Calculated properties

PET-OMat-S (machine-learned potential) gives Sn3PbS8 (#148) (remark: doubtful: the cell and its end members may not have kept one structure) a mixing energy relative to PbS2 and SnS2 in the Pa-3 structure of 0.286 meV per atom.